Calculated properties

Formula & Symmetry & System & Functional & E$_{ad}$ (intact H$_{2}$, r2SCAN) [eV] \\
\hline
monoclinic MoO2 & P21/c & (10-1) surface & r2SCAN & -0.29 \\
half-Heusler RuZrTe(110) surface & - & - & r2SCAN & -0.31 \\